DFT results

Calculations on Si (Fd-3m) with Mg on 3.12% of the Si sites (1.5×10²¹ cm⁻³) (periodic array of neutral dopants, at the undoped r2SCAN lattice, no spin-orbit coupling) with HSE06 on r2SCAN geometries (remark: not checked against measurements; unreliable, as the coarse k-mesh may polarize the carriers falsely; its carriers are neither clearly free nor bound) yield a spin splitting of the conduction band edge (minority minus majority) of 0.045 eV.